Formula, Space group, Method, Shear modulus μ [GPa], Young's modulus [GPa]
Sr4As2O, I4/mmm, r2SCAN+rVV10, 37, 90